ZnReCl6 (P-31c) by r²SCAN+rVV10 -> theoretical band gap 1.75 eV
Sb2TeS2 (R3m) by vdW-DF3-opt2 -> net moment 0.00 μB/atom
CoNi2Cu2 (R-3m) by DFT (r2SCAN) (remark: the magnetic order is undecided) -> net moment 0.00 μB/atom
MgSc2TaS6 (C2/m) by r²SCAN+rVV10 -> density 4.01 g/cm³, energy above competing phases 48 meV/atom, cohesive energy 5.47 eV/atom, states at Fermi level 0.21 per eV per atom
CoNi5Al2 (Amm2) by DFT (r2SCAN) -> volume 11.1 Å³/atom
TaGe9 (I-4) by DFT (r2SCAN) -> net moment 0.10 μB/atom
Ca2NiCoN2 (P42/mcm) by DFT (r2SCAN) -> energy of formation -0.72 eV/atom
ZnGaAlAs2S (P3m1), (01-14) surface by DFT (r2SCAN) -> surface energy 0.71 J/m2
Hf3TiN5 (Cm) by DFT (r2SCAN) -> density 9.89 g/cm³, energy above competing phases 48 meV/atom, cohesive energy 7.14 eV/atom, states at Fermi level 0.23 per eV per atom
KCu2Cl4F (P4/mmm) by DFT (r2SCAN) -> volume 19.5 Å³/atom
Zn2SiO3Se (I4/mmm) by r²SCAN+rVV10 -> net moment 0.00 μB/atom
Ta24Os5Au3 (C222), (201) surface by DFT (r2SCAN) -> surface energy 3.08 J/m2
Ti2BC (C2/m), (223) surface plane by DFT (r2SCAN) -> surface energy 2.41 J/m2
CaCdO2 (R-3m) by r²SCAN+rVV10 -> energy of formation -2.31 eV/atom
NiNb2N4 (Pmc2_1) by DFT (r2SCAN) -> density 6.37 g/cm³, energy above competing phases 163 meV/atom, cohesive energy 5.90 eV/atom
Cu3Ti2Ta2O12 (C2/m) by r²SCAN+U -> density 6.76 g/cm³, energy above competing phases 16 meV/atom
Nb2SeS2 (P2_1/m) by r²SCAN+rVV10 -> volume 19.0 Å³/atom
NdZr3Ta2 (P21/m) by DFT (r2SCAN) (remark: 4f levels left out) -> theoretical band gap 0.00 eV
Sc4MgSi2 (Pbcm) by DFT (r2SCAN) (remark: the magnetic order is undecided) -> largest atomic moment 0.22 μB, magnetisation 0.00 T, size of the spin polarisation at Fermi level 0.00 %, lead of parallel spins over the best other order -1 meV per magnetic atom
ZnPdScF7 (P2_1/c) by DFT (r2SCAN) -> energy of formation -2.88 eV/atom
SiSb4 (R-3m) by r²SCAN+rVV10 -> volume 26.3 Å³/atom
Mo8O21 (R-3m), (0001) surface by r²SCAN+U -> ionization energy 7.71 eV
Pd3S2 (R32) by DFT (r2SCAN) -> shear modulus 34 GPa, Young's modulus 93 GPa
Tb2Ru2O7 (Fd-3m) by DFT (r2SCAN) -> energy of formation -2.47 eV/atom